1. HfW2TiO8 (P2/m), -2.4% biaxial strain in the (001) plane: PET-OMat-S (machine-learned potential) (remark: doubtful: it relaxed to a cell whose proportions differ from the given one's by over 8%) mean atomic volume 12 A^3/atom